Computed values

Calculations on the aqueous cleavage of the Zr-N bond of ZrF3-NH2 (a cluster model of the oxidised surface of a nitride of Zr) by HCl (3 further explicit waters, etchant at 1 mol/L, its parts already together, a path on which the metal first binds the new group) with LC-ωPBE-D3(BJ)/SMD//B3LYP-D4 (remark: this method missed its lab check; the change with temperature is unreliable; the metal has fewer neighbors than in many solids, so may react far more easily than its film; the metal may hold too few waters; ωB97M-V's barriers on metals are below measured ones) yield a common logarithm of the transition-state theory (TST) rate per bond per second with 1 molar pre-associated etchant at 80 °C of 6.1. With DFT-r2SCAN, we obtain for a $\mathrm{As_{Si}}$-$\mathrm{Cl_{C}}$ pair in 4H-SiC (4H polytype, charge 0, on the Si site with 4 C at 1.89 to 1.90 Å and the C site with 4 Si at 1.88 to 1.90 Å, atom: As with 3 C at 1.91 to 1.92 Å and 3 Si at 2.52 Å, part of the defect) a net Bader charge on As in the ground state of 0.62 e. With DFT (LDA), we obtain for perovskite BaTiO3 with 1 La for Ba and 1 K for Ba in 8 formula units (lowest arrangement found, stress-free, space group Cm, pseudocubic axes a ≤ b ≤ c) (remark: the same calculation in r2SCAN+rVV10 missed its lab check; the cell is polar, so this may be a frozen ferroelectric's response) a frequency of the a-polarised soft phonon of 85 cm^-1, a soft-mode frequency along the b axis of 85 cm^-1, a soft-mode wavenumber along c of 80 cm^-1, a relative weight of the soft mode in the phonon part of the permittivity (E ∥ a) of 0.19, a soft-mode fraction of the ionic dielectric tensor component ε$_{ion}$,bb of 0.19 and a soft-mode share of the c-axis lattice permittivity of 0.25. With r2SCAN+rVV10, we obtain for a free-standing (100) slab of monoclinic (P21/c) Hf$_{0.5}$Zr$_{0.5}$O$_2$ with 6 cation layers (alternating Hf and Zr planes, 1 O per surface per 27 Å² cell replaced by 2 F each) (remark: not checked against measurements; the k-mesh can miss a band edge) an ionization energy averaged over both surfaces of 9.06 eV and an electron affinity χ (two-surface average) of 4.64 eV.